Calculated properties

Task: estimate the PBEsol result for monoclinic Hf2N2O (#15).
Answer: energy relative to the ordered P2/c structure -28.00 meV/atom